DFT results

r2SCAN predicts that Mn3V3O8 [C2/m, no. 12] has a volumetric mass density of 4.84 g/cc, a formation energy with respect to competing phases of 3 meV/atom and a cohesion energy of 5.69 eV atom⁻¹. r2SCAN+rVV10 predicts that Nb4KrF22 [P-1, no. 2] has a volumetric mass density of 3.45 g/cc and a cohesion energy of 4.71 eV atom⁻¹. r2SCAN predicts that NiHf11O24 [P-1, no. 2] has a volumetric mass density of 9.76 g/cc, a formation energy with respect to competing phases of 50 meV/atom and a cohesion energy of 7.48 eV atom⁻¹. r2SCAN predicts that scheelite-type barium molybdate [I4_1/a, no. 88] has a volumetric mass density of 4.91 g/cc, a formation energy with respect to competing phases of -116 meV/atom and a cohesion energy of 5.93 eV atom⁻¹. In experiments on it, the density is 4.975 g/cm³ (scheelite). r2SCAN predicts that AgNb2Se4 [Cm, no. 8] has a volumetric mass density of 6.28 g/cc, a formation energy with respect to competing phases of 26 meV/atom, a cohesion energy of 4.53 eV atom⁻¹ and a total DOS at the Fermi energy of 0.25 per eV per atom. r2SCAN predicts that LiSrScN2 [P2_1/c, no. 14] has a volumetric mass density of 3.72 g/cc, a formation energy with respect to competing phases of 40 meV/atom and a cohesion energy of 4.59 eV atom⁻¹. r2SCAN predicts that CsLa4Ni9ZnGe10 [Cc, no. 9] has a volumetric mass density of 7.12 g/cc, a formation energy with respect to competing phases of 28 meV/atom, a cohesion energy of 4.53 eV atom⁻¹ and a total DOS at the Fermi energy of 0.41 per eV per atom. r2SCAN gives CaW3N6 [P63/mcm] a volumetric mass density of 8.43 g/cc, a formation energy with respect to competing phases of 303 meV/atom, a cohesion energy of 5.90 eV atom⁻¹ and a total DOS at the Fermi energy of 0.66 per eV per atom. r2SCAN+rVV10 gives ZnIn2As2Te [P3m1, no. 156] a volumetric mass density of 5.62 g/cc, a formation energy with respect to competing phases of 10 meV/atom and a cohesion energy of 3.01 eV atom⁻¹. r2SCAN gives LiMn2Si2Te6 [R3, no. 146] a volumetric mass density of 5.15 g/cc, a formation energy with respect to competing phases of 31 meV/atom, a cohesion energy of 3.23 eV atom⁻¹ and a total DOS at the Fermi energy of 0.15 per eV per atom. r2SCAN+rVV10 predicts that CsIr4Al3Ge [P4/nmm, no. 129] has a volumetric mass density of 10.95 g/cc and a total DOS at the Fermi energy of 0.209 per eV per atom. r2SCAN+rVV10 predicts that Mo3Se4 [R-3, no. 148] has a volumetric mass density of 6.70 g/cc, a formation energy with respect to competing phases of 55 meV/atom, a cohesion energy of 4.71 eV atom⁻¹ and a total DOS at the Fermi energy of 0.66 per eV per atom. When it is measured, the density is 6.81 g/cm³ (rhombohedral Chevrel phase). r2SCAN predicts that RhPdIn2 [Fm-3m, no. 225] has a volumetric mass density of 10.76 g/cc, a formation energy with respect to competing phases of 31 meV/atom, a cohesion energy of 4.10 eV atom⁻¹ and a total DOS at the Fermi energy of 0.49 per eV per atom. r2SCAN predicts that NaLi3Hf2N4 [P3m1] has a volumetric mass density of 6.85 g/cc and a cohesion energy of 5.01 eV atom⁻¹. r2SCAN predicts that Ti3Ir4Al [I4/mmm, no. 139] has a volumetric mass density of 13.38 g/cc, a formation energy with respect to competing phases of 51 meV/atom, a cohesion energy of 6.73 eV atom⁻¹ and a total DOS at the Fermi energy of 0.62 per eV per atom. r2SCAN predicts that CaYAlGeO6 [P2_1, no. 4] has a volumetric mass density of 5.24 g/cc and a cohesion energy of 6.14 eV atom⁻¹. r2SCAN+D4 predicts that GeSbI [R-3m, no. 166] has a volumetric mass density of 5.21 g/cc and a formation energy with respect to competing phases of 115 meV/atom. r2SCAN predicts that wurtsalt ZnZrN2 [P3m1] has a volumetric mass density of 6.24 g/cc, a formation energy with respect to competing phases of -57 meV/atom and a cohesion energy of 5.31 eV atom⁻¹. r2SCAN predicts that Sn7OsSi16O48 [P2] has a volumetric mass density of 4.28 g/cc, a formation energy with respect to competing phases of 65 meV/atom and a cohesion energy of 5.87 eV atom⁻¹. r2SCAN predicts that Ag3NbO4 [C2/c, no. 15] has a volumetric mass density of 7.19 g/cc and a cohesion energy of 4.63 eV atom⁻¹. r2SCAN+rVV10 gives LiLu2Te4 [R-3m, no. 166] a volumetric mass density of 6.80 g/cc, a formation energy with respect to competing phases of 94 meV/atom, a cohesion energy of 4.24 eV atom⁻¹ and a total DOS at the Fermi energy of 0.36 per eV per atom. r2SCAN gives Pb3Bi24ThTe24S4 [R3m, no. 160] a volumetric mass density of 7.68 g/cc, a formation energy with respect to competing phases of 68 meV/atom, a cohesion energy of 2.73 eV atom⁻¹ and a total DOS at the Fermi energy of 0.28 per eV per atom. r2SCAN predicts that B9C3N8 [Pm, no. 6] has a volumetric mass density of 2.17 g/cc, a formation energy with respect to competing phases of 77 meV/atom, a cohesion energy of 6.88 eV atom⁻¹ and a total DOS at the Fermi energy of 0.07 per eV per atom. r2SCAN gives Cu2B3N3I2 [P321, no. 150] a volumetric mass density of 4.21 g/cc, a formation energy with respect to competing phases of 19 meV/atom and a cohesion energy of 5.22 eV atom⁻¹.